DFT results

At the HSE12s level, AuZnZr₂ [P4/mmm] (remark: without LO-TO splitting) shows an ω_max(Γ) of 178 1/cm. At the DFT (PBEsol) level, AgAs₂Ba₂Ni [P6̄m2] (remark: doubtful) shows a polarization-averaged intraband plasma energy of 3.019 eV and a free-carrier plasma energy in the c direction of 0.313 eV.